First-principles data

Calculations on the reaction N2H4* → 2 NH2* on Ir(211) precovered with 1.6 (MeCp) per nm² (supercell area of 1.82 nm²) with optB88-vdW//rev-vdW-DF2 (remark: the same calculation in rev-vdW-DF2 missed its lab check on clean surfaces' barriers) yield a transition-state energy relative to the adsorbed reactant of 0.15 eV and a reverse barrier height, E_b,rev, from products at infinite separation on the surface of 2.66 eV.

With rev-vdW-DF2, we obtain for the reaction Mo(CH2CHCHCH2)3* → Mo(CH2CHCHCH2)2(CH2CHCCH2)* + H* on Mo(110) (remark: this method missed its lab check; the barrier may be far too high, as the path may not begin at the reactant's lowest pose) a transition-state energy relative to the adsorbed reactant of 0.93 eV.

Calculations on the reaction Ru(CH2CHCHCH2)(PhEt)* → Ru(CH2CHCCH2)(PhEt)* + H* on Ru(10-15) precovered with 5.9 O per nm² (1.69 nm² cell, PhEt: ethylbenzene) with RPBE//rev-vdW-DF2 (remark: the layer rearranges into a higher form than its reference, and a lower one may exist; the search may have missed a lower arrangement of the layer) yield a transition-state energy relative to the adsorbed reactant of 1.15 eV and a transition-state energy relative to the gas-phase reactant of 1.11 eV.